compound	system	method	remark	result
Ge_In + H near the interface of amorphous HfO₂ on amorphous In₃GaZn₂O₈	z = 3.3 Å into amorphous In₃GaZn₂O₈, with z = 0 at interface 1	TASK	one site in one model; one charge is only metastable; the glass itself may hold the carrier; its depth differs with its charge; the same calculation in HSE06 missed its lab check	transition level above valence band of amorphous In3GaZn2O8 (+2/+1) 2.33 eV
an O vacancy near the interface of amorphous Al2O3 on amorphous In3GaZn2O8	2.8 Å into the amorphous In3GaZn2O8 from interface 2, at a site bonded to 1 Ga + 1 In + 1 Zn	HSE	one site in one model; one charge is only metastable; the glass itself may hold the carrier; includes a wider rearrangement of the stack; not converged with the cell's size; a lower structure may be missing; this method missed its lab check	transition level above valence band of amorphous In3GaZn2O8 (+2/+1) 3.09 eV; transition level below conduction band of amorphous In3GaZn2O8 (+2/+1) -0.83 eV; transition level above valence band of amorphous Al2O3 (+2/+1) 3.58 eV; transition level below conduction band of amorphous Al2O3 (+2/+1) 1.86 eV; transition level above valence band of amorphous In3GaZn2O8 (+2/0) 2.62 eV; transition level below conduction band of amorphous In3GaZn2O8 (+2/0) -0.35 eV